SnGe<sub>3</sub>Si<sub>3</sub> (Cm), Al<sub>Si</sub> defect (site 5 of 6), substitution level 1/18
functional: r2SCAN meta-GGA
cell parameter a: 6.980 Å
length of lattice vector b: 4.029 Å
c lattice constant: 23.20 Å
mean dopant-site bond length (CN = 4): 2.479 Å
change in cell volume per atom: 0.286 %

Y8C3N (R-3m)
functional: BEEF-vdW
remark: doubtful: it includes the strain energy of another functional's geometry
formation enthalpy: -0.5 eV per atom

covellite CuS
functional: HSE12s
electronic density of states near the Fermi level (within about 0.4 eV): 0.255 states/eV per atom

K<sub>2</sub>CdSbH (P2<sub>1</sub>/m), (100) slab, film thickness 14.1 Å
functional: vdW-DF2
electron affinity: 2.1 eV

MgLaCu<sub>2</sub>Al (I-4m2), Ba<sub>La</sub> defect, substitution level 1/5
functional: HSE06 hybrid DFT
electronic density of states near the Fermi level (within about 0.4 eV): 0.597 states/eV per atom

TlHgAsS3 (Cmce)
functional: TM
formation enthalpy: -0.3 eV per atom

Mo8P5 (Pm), Sb substituting for P (site 3 of 5), 1 in 10
functional: r2SCAN+SOC
remark: doubtful: it includes the strain energy of another functional's geometry
substitutional energy: 2.9 eV

ordered Cs<sub>0.5</sub>Na<sub>0.5</sub>Mg<sub>0.25</sub>Cd<sub>0.75</sub>Sb (Cm)
functional: SevenNet-0 (machine-learned potential)
K<sub>0</sub>: 17 GPa

cubic Li<sub>2</sub>S, Vac<sub>S</sub>[0] defect, 48-atom supercell
functional: r2SCAN meta-GGA
avg. 1NN radial relaxation around the defect (+ outward, − inward): -0.012 Å
maximum host-atom displacement Δr<sub>max</sub>: 0.013 Å

Mg<sub>2</sub>In<sub>7</sub> (P-31m)
functional: BEEF-vdW
remark: doubtful: the k-mesh, or the interpolation on it, may be too coarse
electronic density of states near the Fermi level (within about 0.2 eV): 0.296 states/eV per atom

ZrPd<sub>2</sub>Au (I4/mmm)
functional: PET-MAD-S 1.6 (machine-learned potential)
K<sub>0</sub>: 140 GPa

ordered Hf<sub>0.25</sub>Zr<sub>0.75</sub>Se<sub>2</sub> (R-3m), Hf<sub>Zr</sub>[0] defect, 24-atom supercell
functional: DD-PBE0
calculated largest E<sub>g</sub> near the Fermi energy: 0.788 eV
calculated ε(lowest unoccupied) − ε(highest occupied): 0.788 eV

PtPdTe3S, Au substituting for Pt in a sheet, 1 in 4
functional: r2SCAN+rVV10
substitutional energy: 1.4 eV

Mg<sub>2</sub>SiTe<sub>4</sub> (I-42m), Si<sub>Te</sub>[0] defect, 56-atom supercell
functional: HISS
calculated largest E<sub>g</sub> near the Fermi energy: 2.249 eV
calculated ε(lowest unoccupied) − ε(highest occupied): 2.249 eV

ordered Hf<sub>0.375</sub>Zr<sub>0.5</sub>Ti<sub>0.125</sub>N (P3m1), C<sub>N</sub> defect (site 2 of 8), 12.5% C doping
functional: HSE06 hybrid DFT
electronic density of states near the Fermi level (within about 0.4 eV): 0.184 states/eV per atom

Heusler MnCo<sub>2</sub>Si, Sb<sub>Si</sub> defect, substitution level 1/8
functional: r2SCAN+rVV10
substitutional energy: 1.7 eV